First-principles data

compound; space group; functional; lattice parameter a [Å]; length of lattice vector b [Å]; cell parameter along the c axis [Å]; unit-cell parameter α [degrees]; interaxial angle β [degrees]; unit cell angle ∠(a, b) [degrees]
potassium tetraborate; P1̄; rev-vdW-DF2; 6.502; 9.576; 10.416; 89.42; 77.24; 78.74